* interfacial diffusion of B at the W(110)/TiN(111) coincidence interface with N-terminated TiN, matched at 14:13 surface cells, rotated by 0.8°, TiN strained by 0.8% and -2.2%: RPBE (remark: the same calculation in r2SCAN missed its lab check; an idealized interface) E$_m$ of interstitial B along [-111] 2.66 eV, E$_m$ of interstitial B along [1-12] 2.66 eV